First-principles data

[AK13] C32H22CuN8O4S4 (P1), under 2 GPa pressure (remark: doubtful): orientationally averaged effective hole mass (harmonic average) = 3.464 m₀